DFT results

When the InI₂ (001) surface (No. 52) (d_slab = 11.0 Å) is calculated with AM05 (remark: doubtful: it includes the strain energy of another functional's geometry), the surface energy is 0.01 J/m².

We ran r²SCAN+SOC on the La₂ZnSi (010) surface (No. 11) (d_slab = 10.3 Å) and found that its density of states within about 0.2 eV of the Fermi level is 0.887 states/eV per atom.

When the TaCo₄Al₃ (100) surface (No. 139) (d_slab = 6.1 Å) is calculated with HSE12, the density of states within about 0.2 eV of the Fermi level is 0.259 states/eV per atom, the spin polarisation near the Fermi level is 26.81 % and the largest spin moment on one atom is 1.682 μB.

We ran PET-OMat-S (machine-learned potential) on a neutral Pd-on-Ni antisite in WPdNi2Ge2 (P4mm) (24-atom cell, from the pure elements) and found that its defect formation energy is 0.33 eV.

We ran PBEsol on Zn3RuOs2F18 (P3) and found that its volume is 13.0 Å³ per atom.

We ran PBEsol on the CrIr₅ (101̄0) surface (No. 189) (d_slab = 16.2 Å) and found that its density of states within about 0.2 eV of the Fermi level is 1.113 states/eV per atom.

We ran r²SCAN+D4 on a neutral Au-on-La antisite in La2Au3Zn6 (P31m) (33-atom cell) and found that its density of states within about 0.4 eV of the Fermi level is 0.477 states/eV per atom.

We ran r²SCAN-L on Ga_Ti⁰ (14-fold site) in Ti₄GaC₂ (No. 63) (42-site supercell, all Δμ = 0 relative to the elemental phases) (remark: doubtful: it includes the strain energy of another functional's geometry) and found that its defect formation energy is 1.82 eV.

When the Co₂PtNi₂ (101̄1) surface (No. 166) (d_slab = 6.7 Å) is calculated with r2SCAN, the mean distance to the nearest neighbour is 2.415 Å, the distance between the film's outermost nuclei is 5.715 Å and the shortest distance between two atoms is 2.364 Å.

We ran HSE06 on Ge_P in Al₂PBi (No. 122) (substitution level 1/8) (remark: doubtful: it includes the strain energy of another functional's geometry) and found that its substitution energy is 1.98 eV.

We ran HSE06 on the GaAl₄P₄As (100) surface (No. 44) (d_slab = 3.9 Å) and found that its ionization potential is 6.40 eV.

We ran HSE06 on the TiCoAl (001) surface (No. 63) (d_slab = 6.0 Å) and found that its work function is 4.22 eV.

When the PtPdTe₄ (110) surface (No. 12) (d_slab = 11.9 Å) is calculated with r²SCAN+D3(BJ), the work function is 4.83 eV.

We ran r2SCAN on Cd_Au in alpha-TiAu (substitution level 1/16) and found that its substitution energy is 0.78 eV.

When Au_Mg⁰ (next to 5 Au, 4 Mg and 4 Zr) in Mg₃ZrAu₂ (No. 26) (supercell size: 24 atoms) is calculated with r2SCAN, the density of states within about 0.4 eV of the Fermi level is 0.459 states/eV per atom.

When Hg_Cd (site 3 of 4) in ordered Cd₀.₅Zn₀.₅Te (No. 8) (with 12.5% mercury) is calculated with HSE06, the lattice constant a is 16.70 Å, the lattice constant b is 4.472 Å, the lattice constant c is 15.54 Å, the mean distance from the doped site to its 4 nearest neighbours is 2.827 Å and the change in volume per atom is -0.013 %.

We ran HISS on the (100) surface of Sr2TiPtO6 (I4/m) (5.5 Å film) and found that its calculated band gap is 2.96 eV.

When As_Si in Fe3C-type Pt₃Si (substitution level 1/8) is calculated with r2SCAN, the density of states within about 0.4 eV of the Fermi level is 0.317 states/eV per atom.

We ran HSE06 on Ta_Y in tetragonal YC₂ (substitution level 1/8) and found that its density of states within about 0.4 eV of the Fermi level is 0.208 states/eV per atom.

When Hf₂IrSi₂ (No. 71) is calculated with PET-MAD-S 1.6 (machine-learned potential) (remark: without LO-TO splitting), the top optical phonon is 431 cm⁻¹.

When CsRbK₄O₂Cl₂ (No. 83) is calculated with MACE-MPA-0+D3(BJ) (machine-learned potential), the elastic Debye temperature is 229.4 K.

When Va_C⁰ in MnCO₃ (No. 13) (supercell size: 40 atoms) is calculated with PBEsol (remark: not the ground state), the net spin moment of the cell is 36 μB and the largest spin moment on one atom is 4.336 μB.

We ran vdW-DF-C09 on the (10-10) surface of MnPdS2 (R-3m) (4.5 Å film) and found that its density of states within about 0.2 eV of the Fermi level is 0.615 states/eV per atom, its spin polarisation near the Fermi level is -5.91 % and its largest spin moment on one atom is 2.476 μB.

We ran HSE06 on the La₂SbSe (112̄0) surface (No. 166) (d_slab = 8.9 Å) and found that its density of states within about 0.2 eV of the Fermi level is 0.416 states/eV per atom.

We ran optB88-vdW on the GaAlB₂P₄ (010) surface (No. 8) (d_slab = 8.7 Å) and found that its ionization potential is 5.69 eV.

When the Mg₃Pd₂In (110) surface (No. 123) (d_slab = 6.6 Å) is calculated with rev-vdW-DF2, the calculated band gap is 0.00 eV.

We ran HISS on the MgLaZnIn₂ (100) surface (No. 119) (d_slab = 6.7 Å) and found that its work function is 3.72 eV.

We ran HSE06 on Ga6P2As3Sb (Pmm2) and found that its calculated widest gap near the Fermi level is 1.155 eV and its calculated gap between filled and empty levels is 1.155 eV.

We ran r2SCAN on Li_Mg in Mg₂ScNi₉ (No. 166) (substitution level 1/6) and found that its substitution energy is 0.59 eV.

When the Ru₃Co (0001) surface (No. 194) (d_slab = 4.2 Å) is calculated with r2SCAN (remark: doubtful), the work function is 5.05 eV.

When the VTi₃C₃N (112̄0) surface (No. 160) (d_slab = 7.5 Å) is calculated with PBEsol, the density of states within about 0.2 eV of the Fermi level is 0.372 states/eV per atom.

We ran PBEsol+D3 on the (11-20) surface of Cs2SiH6 (P-3m1) (8.6 Å film) and found that its ionization potential is 3.57 eV.